Simulation summary

Q: What does PW6B95-D3(BJ)//ωB97X-D3(BJ) give for the entrance-channel complex of the gas-phase PtF5I + HI → PtF4I2 + HF protolysis (triplet state) (remark: not checked against measurements; strong spin-orbit coupling is left out)?
A: The enthalpy at 298 K relative to the separated reactants is -62.6 kJ/mol.

Task: estimate the PBE0-D3(BJ)//ωB97X-D3(BJ) result for the entrance-channel complex of the gas-phase In(CH3O)2(CH3) + CH3OH → In(CH3O)3 + CH4 protolysis (total electron spin 0) (remark: not checked against measurements).
Answer: enthalpy at 298 K relative to the separated reactants -68.8 kJ/mol

Q: What does PBE0-D3(BJ)//ωB97X-D3(BJ) give for the entrance-channel complex of the gas-phase In(OH)F2 + H2O → In(OH)2F + HF protolysis (total electron spin 0) (remark: not checked against measurements)?
A: The enthalpy at 298 K relative to the separated reactants is -83.5 kJ/mol.

Task: estimate the PW6B95-D3(BJ)//ωB97X-D3(BJ) result for the prereaction complex for the ligand exchange MoO(CH3)2Cl2(g) + Al(CH3)3(g) → MoO(CH3)3Cl(g) + Al(CH3)2Cl(g) (total electron spin 0) (remark: not checked against measurements).
Answer: enthalpy at 298 K relative to the separated reactants -36.7 kJ/mol

Q: What does ωB97M-V//ωB97X-D3(BJ) give for the reactant complex of the gas-phase abstraction Cu(Me-amd) + Cl → Cu(CH3NC(CH2)NCH3) + HCl (doublet; Me-amd: N,N'-dimethylacetamidinate) (remark: not checked against measurements)?
A: The enthalpy at 298 K relative to the separated reactants is -320.1 kJ/mol.

Task: estimate the r2SCAN-D4//ωB97X-D3(BJ) result for the entrance-channel complex of the gas-phase Sn(CH3)2(OH)2 + H2O → Sn(CH3)(OH)3 + CH4 protolysis (total electron spin 0) (remark: not checked against measurements).
Answer: enthalpy at 298 K relative to the separated reactants -35.1 kJ/mol

Task: estimate the PW6B95-D3(BJ)//ωB97X-D3(BJ) result for the reactant complex of the gas-phase oxidative addition MoHCp(CO)2 + Si2H6 → MoH(SiH3)2Cp(CO)2 (total electron spin 0) (remark: not checked against measurements).
Answer: enthalpy at 298 K relative to the separated reactants -144.0 kJ/mol

Q: What does ωB97M-V//ωB97X-D3(BJ) give for the reactant complex of the gas-phase protolysis Al(CH3CH(CH3)O)(CH3)2 + HBr → Al(CH3)2Br + CH3CH(CH3)OH (total electron spin 0) (remark: not checked against measurements)?
A: The enthalpy at 298 K relative to the separated reactants is -29.5 kJ/mol.

Q: What does r2SCAN-D4//ωB97X-D3(BJ) give for the reactant complex of the gas-phase reaction Si(CH3)2(N(CH3)2)2 + Si(OH)3(Si(OH)3) → Si(CH3)2(N(CH3)2)(Si(OH)3) + Si(OH)3(N(CH3)2) (singlet; second reactant: a molecular model of an oxygen vacancy, which is an Si-Si bond; surface modeled: silica) (remark: not checked against measurements)?
A: The enthalpy at 298 K relative to the separated reactants is -54.1 kJ/mol.

Q: What does r2SCAN-D4//ωB97X-D3(BJ) give for the reactant complex of the gas-phase ligand exchange Cu(acac)2 + BCl3 → Cu(acac)Cl + BCl2OC(CH3)(CHC(CH3)(O)) (doublet; acac: acetylacetonate) (remark: not checked against measurements)?
A: The enthalpy at 298 K relative to the separated reactants is -59.3 kJ/mol.

Task: estimate the ωB97M-V//ωB97X-D3(BJ) result for the product complex of the gas-phase ligand exchange Ir(CH2CHCH2)(CO)3 + SiH3N(CH3)2 → Ir(N(CH3)2)(CO)3 + SiH3CH2CHCH2 (singlet) (remark: not checked against measurements).
Answer: enthalpy at 298 K relative to the separated reactants 52.9 kJ/mol

Q: What does r2SCAN-D4//ωB97X-D3(BJ) give for the prereaction complex for the ligand exchange ScH2Cl(g) + BH3(g) → ScH3(g) + BH2Cl(g) (total electron spin 0) (remark: not checked against measurements)?
A: The enthalpy at 298 K relative to the separated reactants is -262.6 kJ/mol.

Task: estimate the PW6B95-D3(BJ)//ωB97X-D3(BJ) result for an intermediate of the gas-phase ligand exchange TaH3Cp2 + AlCl3 → TaH3CpCl + AlCpCl2 (spin multiplicity 1, containing both the breaking and the forming bonds) (remark: not checked against measurements).
Answer: enthalpy at 298 K relative to the separated reactants 47.7 kJ/mol

Q: What does ωB97M-V//ωB97X-D3(BJ) give for the product complex of the gas-phase protolysis Sc(N(CH3)2)3 + N2H4 → Sc(N(CH3)2)2(NH2NH) + HN(CH3)2 (singlet) (remark: not checked against measurements)?
A: The enthalpy at 298 K relative to the separated reactants is -162.1 kJ/mol.

Q: What does r2SCAN-D4//ωB97X-D3(BJ) give for the gas-phase NbF5 + GeH4 ligand-exchange product complex before dissociation into NbHF4 and GeH3F (total electron spin 0) (remark: not checked against measurements)?
A: The enthalpy at 298 K relative to the separated reactants is 74.8 kJ/mol.

Task: estimate the r2SCAN-D4//ωB97X-D3(BJ) result for the entrance-channel complex of the gas-phase Hf(OH)F3 + H2O → Hf(OH)2F2 + HF protolysis (total electron spin 0) (remark: not checked against measurements).
Answer: enthalpy at 298 K relative to the separated reactants -69.0 kJ/mol